Simulation summary

* SnSi5 (space group P3m1), +1.2% biaxial strain in the (0001) plane: DFT-r2SCAN energy difference ΔE with respect to the unstrained lattice 3.724 meV per atom, mean in-plane stress (negative in compression) 2.209 GPa
* MgScGaO4 (space group R3m), +0.5% uniaxial strain along [0001]: MACE-MPA-0+D3(BJ) (machine-learned potential) energy difference ΔE with respect to the unstrained lattice 0.159 meV per atom, tension-positive uniaxial stress 0.889 GPa
* ordered Sc$_{0.5}$Ga$_{0.5}$N (space group No. 123), +4.5% biaxial strain parallel to (001): DFT-PBE energy difference ΔE with respect to the unstrained lattice 38.56 meV per atom, mean in-plane stress (negative in compression) 11.44 GPa
* 2H-CuInO2 (space group P63/mmc), +2.4% shear strain between [11-20] and [0001]: vdW-DF-cx energy difference ΔE with respect to the unstrained lattice 0.303 meV per atom, shearing stress (τ) 0.286 GPa
* hexagonal diamond Si (space group P63/mmc), -0.5% uniaxial strain along [1-100]: modified Tersoff (force field) energy difference ΔE with respect to the unstrained lattice 0.269 meV per atom, tension-positive uniaxial stress -0.865 GPa
* calcium bismuth oxide Ca$_4$Bi$_2$O (space group No. 139), under uniaxial strain of +3% in the [001] direction, other dimensions fixed: PBE+D3(BJ) energy difference ΔE with respect to the unstrained lattice 5.986 meV per atom, tension-positive uniaxial stress 2.317 GPa
* Sb$_2$S$_3$ (diantimony trisulfide), 2D sheet, in-plane strain: +0.75%, biaxial: DFT-PBEsol energy difference ΔE with respect to the unstrained lattice 0.198 meV per atom, average in-plane stress σ$_{2D}$ (+ tensile, − compressive) 0.261 N/m
* ordered Hf$_{0.5}$Zr$_{0.5}$Se$_2$ (space group No. 119), under uniaxial strain of -3% in the [001] direction: PET-OMat-S+D3(BJ) (machine-learned potential) energy difference ΔE with respect to the unstrained lattice 3.507 meV per atom, tension-positive uniaxial stress -1.533 GPa
* Y$_2$GeSiO$_7$ (space group No. 8), under uniaxial strain of +3% in the [001] direction: DFT-r2SCAN energy difference ΔE with respect to the unstrained lattice 4.290 meV per atom, tension-positive uniaxial stress 3.587 GPa
* Sn2S3Se (space group P3m1), -3.6% biaxial strain in the (0001) plane: PET-MAD-S 1.6+D3(BJ) (machine-learned potential) energy difference ΔE with respect to the unstrained lattice 32.21 meV per atom, mean in-plane stress (negative in compression) -6.332 GPa
* tantalum niobium nitride Ta$_5$NbN$_6$ (space group No. 44), +1.6% (001) biaxial strain, out-of-plane dimension fixed: PET-OMat-S (machine-learned potential) energy difference ΔE with respect to the unstrained lattice 13.35 meV per atom, mean in-plane stress (negative in compression) 11.20 GPa
* indium aluminum gallium oxide In$_2$AlGaO$_6$ (space group No. 146), +1.6% biaxial strain parallel to (0001): DFT-PBEsol energy difference ΔE with respect to the unstrained lattice 6.777 meV per atom, mean in-plane stress (negative in compression) 6.170 GPa